When Ag2Au5Ge2 (space group P-1) is calculated with r²SCAN, the density of states at the Fermi level is 0.21 per eV per atom.
We ran r2SCAN+rVV10 on BrCaCl2Rb (space group P4mm) and found that its average net Bader charge per Rb atom is 0.89 e, its average net Bader charge per Ca atom is 1.57 e, its average net Bader charge per Br atom is -0.81 e and its average net Bader charge per Cl atom is -0.83 e.
We ran r2SCAN+U+rVV10 on Br4CoTl2 (space group P21/m) and found that its V/N is 32 Å3/atom.
When BiI5O15Rb2 (space group Aem2) is calculated with r²SCAN, the formation energy per atom is -0.7 eV atom⁻¹.
When Al2PdSr2 (space group C2/c) is calculated with r²SCAN, the average Bader volume of Sr is 22.3 Å^3, the average Bader volume of Pd is 37.0 Å^3 and the average Bader volume of Al is 27.0 Å^3.
We ran r²SCAN on B4Ir5Ru (space group C2/m) and found that its electric field gradient Vzz at Ru is 3.29 ×10²¹ V/m², its ηQ(Ru) is 0.56, its modulus of the ruthenium nuclear quadrupole coupling e²Qq/h is 36.6 MHz and its highest Ru NQR frequency is 10.4 MHz.
When P3Pt6Sm2 (space group I41/amd) is calculated with r²SCAN, the real part of the dielectric function at 633 nm is 2.1 and the imaginary dielectric function ε2(633 nm) is 18.
When Ga5In4 (space group I4/mmm) is calculated with r²SCAN, the imaginary part of the interband dielectric function at 3 eV is 4.8 and the imaginary part of the interband dielectric function at 5 eV is 1.1.